Computed values

Task: estimate the r2SCAN+rVV10 result for a bilayer of α-In2Se3 (fourfold side down) on α-In2Se3 (fourfold side up) with its upper layer shifted 5/12 of the cell's long diagonal from AcBbA AbBcA stacking (at -1% biaxial strain, sites lettered from the bottom, anions in capitals, AcBbA BcCaB is at 1/3) (remark: not checked against measurements; a layer's own planes slip at some shifts, so it may keep its form only by symmetry).
Answer: E − E(AcBbA BcCaB) 9.23 meV per unit cell, interlayer distance between facing atomic planes 3.204 angstrom and electrostatic potential of the top vacuum region relative to the bottom one -1.9 mV